r2SCAN predicts that a neutral In-site vacancy in Au2Ag7InSn2 intermetallic (P3m1, trigonal) (48-atom supercell, referenced to the pure elements) (remark: doubtful) has a defect formation energy of 0.04 eV.
LDA predicts that neutral interstitial O in NaHCN2 (Pbcm, orthorhombic) (40-atom supercell, referenced to the pure elements) (remark: doubtful: it includes the strain energy of another functional's geometry) has a defect formation energy of -0.94 eV.